Calculated properties

orthorhombic BaSr3Zr2S4Te4 (space group Amm2, #38) / DFT-HSE06 (remark: doubtful: the cell and its end members may not have kept one structure) / mixing enthalpy with respect to I4/mmm Ba2ZrS2Te2 and I4/mmm Sr2ZrS2Te2: 2.540 meV per atom